We ran GGA-PBEsol on the (11$\bar{2}$0) facet of Co$_{3}$Pd$_{2}$Ni$_{3}$ intermetallic [R3m] (5.1-Å-thick slab) and found that its electronic density of states near the Fermi level (within about 0.2 eV) is 1.398 states/eV per atom, its spin polarization near E$_{F}$ is -75.82 % and its maximum local spin moment is 1.969 μB.

We ran N12 on YAu$_{4}$Zn$_{3}$ intermetallic [R$\bar{3}$m] and found that its electronic density of states near the Fermi level (within about 0.2 eV) is 0.392 states/eV per atom.

We ran HISS on the (100) surface of Fe3S [I-4] (8.9 Å film) and found that its electronic density of states near the Fermi level (within about 0.2 eV) is 0.181 states/eV per atom, its spin polarization near E$_{F}$ is -34.44 % and its maximum local spin moment is 3.109 μB.

When the (110) facet of GdRhSi (gadolinium rhodium silicide) [Pnma] (7.3-Å-thick slab) is calculated with optPBE-vdW, the electronic density of states near the Fermi level (within about 0.2 eV) is 0.949 states/eV per atom, the spin polarization near E$_{F}$ is -12.02 % and the maximum local spin moment is 6.794 μB.

When the (101) surface of Ti3Fe2Al [P4/mmm] (8.3 Å film) is calculated with GGA-PBEsol, the electronic density of states near the Fermi level (within about 0.2 eV) is 0.797 states/eV per atom.

We ran GGA-PBEsol on the (001) facet of FeAlGe (iron aluminum germanide) [P4/nmm] (5.5-Å-thick slab) and found that its electronic density of states near the Fermi level (within about 0.2 eV) is 0.918 states/eV per atom.

We ran MS0 on a film with its surfaces parallel to the (100) planes of TiCo$_{2}$Al intermetallic (film thickness ~9 Å, plane indexed on the ordered lattice) (remark: doubtful: the cells may be in different spin or electronic states, so their differences needn't come from the stated change) and found that its electronic density of states near the Fermi level (within about 0.2 eV) is 0.897 states/eV per atom.

We ran r2SCAN+D3(BJ) on the (100) facet of Pt$_{4}$CuSn intermetallic [C2/m] (4.4-Å-thick slab) (remark: doubtful) and found that its electronic density of states near the Fermi level (within about 0.2 eV) is 1.032 states/eV per atom.

When the (100) facet of Pt$_{5}$Ag$_{4}$ intermetallic [I4/mmm] (8.5-Å-thick slab) is calculated with GGA-PBEsol, the electronic density of states near the Fermi level (within about 0.2 eV) is 1.012 states/eV per atom.

When the (10$\bar{1}$0) facet of MgZn2-type KNa$_{2}$ (6.3-Å-thick slab) is calculated with r2SCAN meta-GGA, the electronic density of states near the Fermi level (within about 0.2 eV) is 0.607 states/eV per atom.

We ran HSE06 hybrid DFT on the (100) surface of SrAg2SbAs [P4/nmm] (9.2 Å film) and found that its electronic density of states near the Fermi level (within about 0.2 eV) is 0.463 states/eV per atom.

When a film with its surfaces parallel to the (100) planes of Ru$_{4}$Ir$_{4}$Co intermetallic (film thickness ~8 Å, plane indexed on the ordered lattice) is calculated with GGA-PBEsol, the electronic density of states near the Fermi level (within about 0.2 eV) is 1.363 states/eV per atom, the spin polarization near E$_{F}$ is -7.45 % and the maximum local spin moment is 0.987 μB.

We ran DFT-LDA on Ca$_{4}$SnP (calcium tin phosphide) [P4/mmm] and found that its electronic density of states near the Fermi level (within about 0.2 eV) is 0.442 states/eV per atom.

When the (010) surface of MoRhP [Pnma] (5.8 Å film) is calculated with r2SCAN meta-GGA, the electronic density of states near the Fermi level (within about 0.2 eV) is 0.450 states/eV per atom.

We ran HSE06 hybrid DFT on Fe$_{4}$Rh$_{5}$Zn intermetallic [P4/mmm] and found that its electronic density of states near the Fermi level (within about 0.2 eV) is 0.242 states/eV per atom, its spin polarization near E$_{F}$ is -36.53 % and its maximum local spin moment is 3.721 μB.

We ran HSE06 hybrid DFT on the (10-10) surface of WRh3 [P63/mmc] (9.4 Å film) and found that its electronic density of states near the Fermi level (within about 0.2 eV) is 0.596 states/eV per atom.